DFT results

the gas-phase reaction HfI4 + Si(OCH3)(OSiH3)3 → Hf(CH3O)I3 + SiI(OSiH3)3 (second reactant: a molecular model of a methoxy group; surface modeled: silica) was studied in transition-state theory with Eckart tunneling on PW6B95-D3(BJ)//ωB97X-D3(BJ) (remark: not checked against measurements; another of the model's groups binds in the highest saddle, which may lie too low; overstated, as the saddle lies below the reactants), where its decadic logarithm of the reaction rate constant in cm³ per molecule per second at 100 °C in the high-pressure limit equals -16.9, its decadic logarithm of the reaction rate constant in cm³ per molecule per second at 200 °C in the high-pressure limit equals -17.1, its decadic logarithm of the reaction rate constant in cm³ per molecule per second at 300 °C in the high-pressure limit equals -17.1 and its decadic logarithm of the reaction rate constant in cm³ per molecule per second at 400 °C in the high-pressure limit equals -17.1.
The Au_{Si} defect in alpha-quartz O2Si (charge 0, spin 1/2, about C1 symmetry, nucleus: O with 1 Si at 1.61 Å and 1 Au at 1.92 Å, part of the defect, 2.64 Å from the atom with the most spin) was studied in r2SCAN on HSE06 geometries (remark: in a test radical the isotropic part was over 25% off the all-electron value), where its ¹⁷O hyperfine coupling (Axx + Ayy + Azz)/3 equals -2.10 MHz and its anisotropic ¹⁷O hyperfine coupling constant b (A∥ = a + 2b) equals -2.49 MHz.